DFT results

With HLE16, we obtain for Ca2CuInS4 in I-42m a conduction-band effective mass of 0.49 m_e.
Calculations on C1 Lu3 Sn1 in Pm-3m, cubic with PBEsol yield a dimensionless electron–phonon coupling λ_el-ph of 0.239 and an electron MFP at 300 K of 8.318 nm.
Calculations on ordered Zr₀.₇₅Hf₀.₂₅Si in Pm, monoclinic with r2SCAN yield a dimensionless electron–phonon coupling λ_el-ph of 0.151 and an electron MFP at 300 K of 16.78 nm.
With MS2, we obtain for Ge1 Nb1 Si3 W1 in P4/mmm, tetragonal an enthalpy of formation of -0.26 eV atom⁻¹.
Calculations on Ag1 Br3 Sn1 in P1, triclinic with PBEsol yield an enthalpy of formation of -0.67 eV atom⁻¹.
With HSE06, we obtain for As3 Ga1 P2 Sb4 in Imm2, orthorhombic a theoretical energy gap of 0.00 eV.
Calculations on N1 Ta1 W1 in P4/nmm, tetragonal with TPSS yield an enthalpy of formation of -0.76 eV atom⁻¹.
Calculations on WGe2 in I4/mmm (+2% biaxial strain in the (001) plane, other dimensions held) with PBEsol yield a minimum optical phonon frequency ω_min at the Γ point (imaginary modes negative) of 152.2 cm-1.
With G0W0+BSE, we obtain for C2 Hg1 N2 Se2 in P2₁/c, monoclinic a binding energy E_bind of the lowest momentum-direct exciton of 1.042 eV, an energy of the lowest optically active exciton of 3.919 eV and a BSE refractive index at 589 nm of 2.018.
With r2SCAN, we obtain for Ge2 N2 O1 in Cmc2₁, orthorhombic ([010] axis strained uniaxially by +1%) an ε(0) of 7.1.
With HSE06, we obtain for C1 Ti1 W1 in P-3m1, trigonal (with the lattice vectors of WMoC) a theoretical energy gap of 0.00 eV.
Calculations on Cu1 Ge2 La2 Pd1 in P-6m2, hexagonal with LDA yield an electronic DOS in a window of about ±0.2 eV centered on the Fermi energy of 0.651 states/eV per atom.
With HISS+SOC, we obtain for As1 S4 Sc4 in I4/m, tetragonal a theoretical energy gap of 0.00 eV.
With HSE06, we obtain for Fe1 O3 Sr2 in Immm, orthorhombic (remark: doubtful) an enthalpy of formation of -2.40 eV atom⁻¹.
Calculations on ZrPt2Cu in I4/mmm with PBEsol yield a minimum optical phonon frequency ω_min at the Γ point (imaginary modes negative) of 117.3 cm-1.
Calculations on HfPdCuSn2 in I-4m2 with BEEF-vdW yield an electronic DOS in a window of about ±0.2 eV centered on the Fermi energy of 0.425 states/eV per atom.
With r2SCAN50, we obtain for Cs2AgAuTe2 in P-6m2 (+1% uniaxial strain along [0001]) a theoretical energy gap of 2.65 eV.
Calculations on Cd2 S1 Se1 Te1 Zn1 in Cc, monoclinic with r2SCAN yield an average volume per atom of 27.3 Å³/atom.
Calculations on Cu2 Nb1 Ta3 W2 in Pmm2, orthorhombic with PBEsol (remark: without LO-TO splitting) yield a maximum zone-center phonon frequency (no LO-TO splitting) of 227 cm-1.
Calculations on ordered Sc₀.₈Ga₀.₂N in R-3m, rhombohedral with PBEsol yield an elastic tensor component C33 of 434.9 GPa, an elastic tensor component C44 of 116.0 GPa, a ν (Hill average) of 0.243, a longitudinal sound speed in the polycrystalline material of 8.944 km/s, a shear sound speed (polycrystalline) of 5.214 km/s and a Θ_D (elastic) of 779.3 K.
With PBEsol, we obtain for Zr3MoN4 in Pmm2 a minimum optical phonon frequency ω_min at the Γ point (imaginary modes negative) of 147.5 cm-1, a dimensionless electron–phonon coupling λ_el-ph of 0.496 and an electron MFP at 300 K of 3.870 nm.
Calculations on Al1 Cu4 Rh1 in P4/mmm, tetragonal with HSE06 yield an enthalpy of formation of -0.08 eV atom⁻¹.
With r2SCAN, we obtain for Hf2 Rh1 Zr1 in P4/mmm, tetragonal an enthalpy of formation of -0.46 eV atom⁻¹.
Calculations on Br6 Sr1 Ti1 in R-3m, rhombohedral with rev-vdW-DF2 (remark: without LO-TO splitting) yield a maximum zone-center phonon frequency (no LO-TO splitting) of 253 cm-1.